Calculated properties

Formula & Symmetry & Case & Method & Result \\
\hline
Sc₂Sn₃N₄ & R3m & - & r2SCAN+rVV10 & total magnetic moment per atom 0.00 μ_B/atom \\
MgZrAs₂Se₆ & Pmc2₁ & - & r2SCAN+rVV10 & formation enthalpy -0.78 eV per atom \\
Sc₃GaO₄ & R3̄ & - & r2SCAN & volume per atom 12.9 Å³/atom \\
VSBr & Pmmn & - & r2SCAN+rVV10 & largest atomic magnetic moment 1.78 μB; net magnetization 0.35 T \\
D88 Zr₅Si₃ & - & - & r2SCAN & total magnetic moment per atom 0.00 μ_B/atom \\
BiMg₃O₅ & P1 & - & r2SCAN+rVV10 & volume per atom 11.9 Å³/atom \\
Lu6CdSnO12 & R3 & - & HSE06 & formation enthalpy -3.08 eV per atom \\
Mn2Au3Si & Fd-3m & - & r2SCAN & total magnetic moment per atom 0.00 μ_B/atom \\
Ti₂RuSi & Cmc2₁ & - & r2SCAN & total magnetic moment per atom 0.00 μ_B/atom \\
LaCu₂Au₄ & P2₁/c & - & r2SCAN & crystallographic density Dx 13.63 g cm⁻³; decomposition energy ΔEd (compound minus competing phases) 18 meV per atom; atomization energy per atom 4.09 eV per atom; density of states at the Fermi level 0.40 per eV per atom \\
Hf₂GeO₅ & P2₁/c & no spin & r2SCAN+rVV10 & volume per atom 12.4 Å³/atom \\
ZrCrSi & P6̄2m & - & r2SCAN & calculated energy band gap 0.00 eV \\